Compound	Symmetry	Functional	Result
tetragonal Sr2EuAl	P4mm	DFT (PBEsol)	single-crystal elastic constant C12 10.03 GPa; single-crystal elastic constant C13 12.98 GPa; single-crystal elastic constant C33 24.50 GPa; single-crystal elastic constant C44 16.33 GPa; max. atomic spin moment ms 6.903 μB; Voigt-Reuss-Hill Poisson ratio ν_VRH 0.204
cubic HfMnRuRh	F-43m	DFT (PBEsol)	single-crystal elastic constant C12 160.0 GPa; single-crystal elastic constant C44 95.15 GPa; max. atomic spin moment ms 3.583 μB; Voigt-Reuss-Hill Poisson ratio ν_VRH 0.324; longitudinal wave velocity of the polycrystalline aggregate 5.065 km s⁻¹; vt (polycrystal) 2.587 km s⁻¹
tetragonal WRuCo2	I-4m2	DFT (PBEsol)	single-crystal elastic constant C12 243.7 GPa; single-crystal elastic constant C13 234.5 GPa; single-crystal elastic constant C33 396.4 GPa; single-crystal elastic constant C44 169.3 GPa; max. atomic spin moment ms 0.895 μB; Voigt-Reuss-Hill Poisson ratio ν_VRH 0.303
tetragonal CoRuAg	I4mm	DFT (PBEsol)	single-crystal elastic constant C12 97.00 GPa; single-crystal elastic constant C13 150.0 GPa; single-crystal elastic constant C33 258.6 GPa; single-crystal elastic constant C44 98.95 GPa; max. atomic spin moment ms 0.205 μB; Voigt-Reuss-Hill Poisson ratio ν_VRH 0.298